At the GGA-PBEsol level, Ga2AlP2As (P-3m1) (at 1.5 GPa) shows a cell volume per atom of 17 Å³/atom.
According to r²SCAN, KLi2F3 (Immm) has a cell volume per atom of 11 Å³/atom.
At the GGA-PBEsol level, In2CoNiSb2 (R3m) shows a lowest Γ-point phonon frequency excluding acoustic modes (imaginary reported as negative) of 75.94 1/cm.
According to GGA-PBEsol, Ti3VC2N2 (Cmmm) has a DOS within ~0.2 eV of EF of 0.439 states/eV per atom, a Voigt–Reuss–Hill shear modulus of 214.8 GPa, an aggregate Young's modulus Y (VRH) of 519.9 GPa, a νH of 0.210, a longitudinal sound velocity vl (polycrystalline) of 10.31 km s⁻¹ and a transverse acoustic velocity vT in polycrystalline form of 6.244 km s⁻¹.